Simulation summary

DD-r²SCANH predicts that 8H-silicon carbide (P63mc) (uniaxial [0001] strain of +1.5%) has a calculated smallest direct gap of 4.164 eV. As measured, unstrained SiC (3C, F-43m) has a smallest direct gap of 6.0 eV (298 K).

LDA gives tetragonal intermetallic Zr2PdAl2 (P4/mbm) (remark: doubtful: it includes the strain energy of another functional's geometry) a formation energy of -0.6 eV per atom.

r²SCAN predicts that orthorhombic silicon disulfide (SiS2) (Pnnm) has a density of 2.970 g/cm³, a mean distance to the nearest neighbour of 2.234 Å, a lattice constant a of 5.365 Å, a lattice constant b of 5.831 Å, a lattice constant c of 3.296 Å and a mean distance from the Si site to its 6 nearest neighbours of 2.324 Å. When SiS2 (Ibam) is measured, the density is 2020 kg/m³ (298 K).

r²SCAN predicts that tetragonal calcium ruthenium germanide CaRu2Ge2 (I4/mmm) has a formation energy of -0.6 eV per atom.

r²SCAN+rVV10 gives orthorhombic intermetallic Ta2Ni (Fmmm) a calculated band gap of 0.0 eV. As measured, Ta2Ni (C16, I4/mcm) has a band gap of 0 eV (a metal, no gap).

r²SCAN+rVV10 predicts that tetragonal lithium yttrium sulfide LiYS2 (I-42d) (remark: doubtful) has a hole mass (harmonic mean over directions) of 2.167 m_e.

LDA gives In4Sn (C2/m) a density of states within about 0.4 eV of the Fermi level of 0.444 states/eV per atom.

HSEsol predicts that monoclinic HfRb2Cl2I4 (C2/m) has a volume of 37 Å³ per atom.